Simulation summary

crystal & system & functional & remark & result \\
\hline
Cl-terminated Si(100)-(2×1) (one Cl per dimer atom) & surface Si atom (bonded to 3 Si, and to N of the adsorbate; 2.0 Å below the adsorbate-free surface's top heavy atom) beside intact adsorbed imidazole, surface concentration Γ = 0.85 nm⁻² & PBEsol ΔSCF on r2SCAN+rVV10 geometries & a bond of the surface opens & Si 2p3/2 XPS peak position on a binding-energy scale zeroed at the adsorbate-free surface's vacuum level and calibrated with one measured line 105.94 eV; Si 2p3/2 core-level shift with respect to the substrate line 0.93 eV \\
hydroxylated α-quartz SiO$_2$(0001) (9.7 geminal OH/nm²) & surface Si atom (bonded to 3 O, and to O of the adsorbate; 1.0 Å below the adsorbate-free surface's top heavy atom) beside reacted HCHO (turned into CH3O2 (with OH from the slab, on Si)), surface concentration Γ = 0.70 nm⁻² & r2SCAN ΔSCF on r2SCAN+rVV10 geometries & its lab check passed, but had no case like this; other products may be lower & Si 2p3/2 XPS peak position on a binding-energy scale zeroed at the adsorbate-free surface's vacuum level and calibrated with one measured line 108.64 eV; Si 2p3/2 core-level shift with respect to the substrate line -0.05 eV; initial-state Si 2p3/2 chemical shift referenced to the substrate signal -0.15 eV; Si 2p3/2 XPS shift due to final-state effects, measured from the substrate's own peak 0.10 eV \\